Calculated properties

We ran r²SCAN+rVV10 on one Ni atom on suspended single-layer 1H-MoS2 with a pair of neighbouring V_S in the upper face (at the first-order saddle point of the penetration path) (remark: the top is a crossing of two electronic states) and found that its structural deformation energy of the sheet is 5.23 eV. We ran r²SCAN+rVV10 on one tantalum atom on an unsupported 1T-PtSe2 monolayer with two selenium vacancies, one on each side, at the closest possible distance (at the first-order saddle point of the penetration path) and found that its structural deformation energy of the sheet is 3.28 eV. When one Nb atom on free-standing graphene with a divacancy whose 4 rim atoms are each terminated by one H (at the first-order saddle point of the penetration path) is calculated with r²SCAN+rVV10, the structural deformation energy of the sheet is 8.59 eV. We ran r²SCAN+rVV10 on isolated Nb atom on suspended pristine single-layer h-BN (at the first-order saddle point of the penetration path) and found that its structural deformation energy of the sheet is 13.32 eV. We ran rev-vdW-DF2 on single Ir adatom on a free-standing pristine 1H-TaS2 monolayer (at the first-order saddle point of the penetration path) and found that its structural deformation energy of the sheet is 5.54 eV. We ran r²SCAN+rVV10 on single Nb adatom on a free-standing pristine 1H-WSe2 monolayer (at the first-order saddle point of the penetration path) and found that its structural deformation energy of the sheet is 3.19 eV. We ran r²SCAN+rVV10 on lone Ru adatom on a suspended h-BN sheet, one layer thick, with a tetravacancy of one N and its three neighbours, its 6 edge atoms replaced by O (at the first-order saddle point of the penetration path) (remark: the top is a crossing of two electronic states) and found that its structural deformation energy of the sheet is 0.04 eV. When single Pb adatom on a free-standing pristine 1T-ZrS2 monolayer (at the first-order saddle point of the penetration path) is calculated with r²SCAN+rVV10, the structural deformation energy of the sheet is 4.46 eV. We ran r²SCAN+rVV10 on one Cu atom on free-standing pristine monolayer h-BN, at 4% biaxial tension (at the transition state for passing through) and found that its structural deformation energy of the sheet is 7.81 eV. When one sodium atom on an unsupported 1T-phase ZrS2 monolayer with one sulfur vacancy on the upper side (at the first-order saddle point of the penetration path) is calculated with r²SCAN+rVV10, the structural deformation energy of the sheet is 3.07 eV. We ran r²SCAN+rVV10 on one Ti atom on suspended single-layer 1H-WS2 with a pair of neighbouring V_S in the upper face (at the first-order saddle point of the penetration path) and found that its structural deformation energy of the sheet is 5.58 eV. When one chromium atom on an unsupported 1T-phase PtSe2 monolayer with one selenium vacancy on the upper side (at the first-order saddle point of the penetration path) is calculated with r²SCAN+rVV10, the structural deformation energy of the sheet is 1.03 eV. We ran rev-vdW-DF2 on single Ta adatom on a free-standing pristine 1H-TaS2 monolayer (at the first-order saddle point of the penetration path) and found that its structural deformation energy of the sheet is 6.42 eV. We ran r²SCAN+rVV10 on single Mo atom on freestanding 1H-WS2 monolayer with one S vacancy in the top S layer (at the first-order saddle point of the penetration path) and found that its structural deformation energy of the sheet is 7.30 eV. When single Au adatom on a free-standing pristine 1H-TaS2 monolayer (at the first-order saddle point of the penetration path) is calculated with rev-vdW-DF2, the structural deformation energy of the sheet is 5.10 eV. When one vanadium atom on an unsupported 1T-PtSe2 monolayer with two selenium vacancies, one on each side, at the closest possible distance (at the first-order saddle point of the penetration path) is calculated with r²SCAN+rVV10, the structural deformation energy of the sheet is 1.66 eV.